DFT results

We ran r²SCAN+U on PbFe2(AsO4)2(OH)2 (space group C2/m, monoclinic) and found that its shear modulus is 46.4 GPa, its Young's modulus is 120 GPa, its Poisson ratio is 0.29, its density is 5.30 g/cm³, its hydrostatic bulk modulus is 94.2 GPa and its universal anisotropy index is 0.25. In the lab, PbFe2(AsO4)2(OH)2 (carminite, Cccm) shows a density of 5.22 g/cm³ (natural mineral, minor P and S).
We ran r²SCAN+U on BaMnWO6 (space group P312, trigonal) and found that its shear modulus is 43.2 GPa, its Young's modulus is 114 GPa, its Poisson ratio is 0.32, its density is 6.01 g/cm³, its hydrostatic bulk modulus is 95.7 GPa and its universal anisotropy index is 1.4.
When tetragonal germanium arsenide is calculated with r²SCAN, the shear modulus is 42.9 GPa, the Young's modulus is 107 GPa, the Poisson ratio is 0.25, the density is 6.01 g/cm³, the hydrostatic bulk modulus is 70.0 GPa and the universal anisotropy index is 2.3. Experiment gives it a density of 6.1 g/cm³ (tetragonal high-pressure phase (distorted NaCl), quenched, X-ray density).
We ran r²SCAN on Sr2PdPtO6 (space group R-3, rhombohedral) and found that its shear modulus is 57.7 GPa, its Young's modulus is 155 GPa, its Poisson ratio is 0.34, its density is 7.65 g/cm³, its hydrostatic bulk modulus is 161 GPa and its universal anisotropy index is 0.15.
We ran r²SCAN on Ca4MgSn3 (space group I4/mcm) and found that its shear modulus is 19.4 GPa, its Young's modulus is 50.1 GPa, its Poisson ratio is 0.29, its density is 3.93 g/cm³, its hydrostatic bulk modulus is 39.1 GPa and its universal anisotropy index is 0.50.
When La5Mg4Cu (space group P4/mmm, tetragonal) is calculated with r²SCAN, the shear modulus is 18.3 GPa, the Young's modulus is 47.3 GPa, the Poisson ratio is 0.29, the density is 4.74 g/cm³, the hydrostatic bulk modulus is 37.3 GPa and the universal anisotropy index is 1.8.
When Ag2BeGeO4 (space group I-4, tetragonal) is calculated with r²SCAN, the shear modulus is 32.4 GPa, the Young's modulus is 89.8 GPa, the Poisson ratio is 0.38, the density is 6.37 g/cm³, the hydrostatic bulk modulus is 128 GPa and the universal anisotropy index is 0.33.
We ran r²SCAN on TiZn3Ga3 (space group R-3m, rhombohedral) and found that its shear modulus is 53.9 GPa, its Young's modulus is 135 GPa, its Poisson ratio is 0.25, its density is 6.53 g/cm³, its hydrostatic bulk modulus is 90.8 GPa and its universal anisotropy index is 0.49.